First-principles data

potassium manganese nitride (KMn3N) (No. 123) by r2SCAN => bulk elastic modulus 57 GPa
Li16Cu5Al11 (F-43m) by r2SCAN => bulk elastic modulus 53 GPa